With DD-r2SCAN, we obtain for Ge on Si's site next to interstitial Fe in diamond cubic Si [Fd-3m] (net spin 3 μB at charge +1 and 2 μB at charge 0) (remark: the pair isn't bound at some charges; such values missed their lab check) a relaxation energy (charge +1, from the geometry of charge 0) of 0.10 eV, a Huang Rhys factor (charge +1, from the geometry of charge 0) of 3.8, an effective phonon energy (charge +1, along the +1/0 configuration coordinate) of 26 meV, a relaxation energy (charge 0, from the geometry of charge +1) of 0.10 eV, a Huang Rhys factor (charge 0, from the geometry of charge +1) of 3.6 and an effective phonon energy (charge 0, along the +1/0 configuration coordinate) of 27 meV.
Calculations on a nitrogen-for-oxygen substitution in rhombohedral lanthanum aluminate (net magnetization 1 μB (q = +2), 2 μB (q = +1), metastable geometry for q = +1) with HISS (remark: one charge is never the lowest (negative U); from an extrapolated curve; such values missed their lab check) yield a relaxation energy (charge +1, from the geometry of charge +2) of 1.56 eV and a Huang Rhys factor (charge +1, from the geometry of charge +2) of 56.
Calculations on a defect pair of an aluminum-for-hafnium substitution and an aluminum-for-hafnium substitution in m-hafnium oxide (spin magnetic moments of 2 and 1 μB in charge states +2 and +1, respectively) with hybrid DFT (HSE06) (remark: the same atoms are lower as another defect; from an extrapolated curve; such values missed their lab check) yield a relaxation energy (charge +2, from the geometry of charge +1) of 1.28 eV and a Huang Rhys factor (charge +2, from the geometry of charge +1) of 37.
Calculations on a defect pair of a hafnium-for-silicon substitution and the fluorine interstitial in α-quartz silica [P3_221, No. 154] (net magnetization 1 μB (q = 0), 0 μB (q = -1), metastable geometry for q = -1) with HISS (remark: such values missed their lab check) yield a relaxation energy (charge 0, from the geometry of charge -1) of 1.72 eV, a Huang Rhys factor (charge 0, from the geometry of charge -1) of 46, an effective phonon energy (charge 0, along the 0/-1 configuration coordinate) of 32 meV, a relaxation energy (charge -1, from the geometry of charge 0) of 2.10 eV, a Huang Rhys factor (charge -1, from the geometry of charge 0) of 56 and an effective phonon energy (charge -1, along the 0/-1 configuration coordinate) of 33 meV.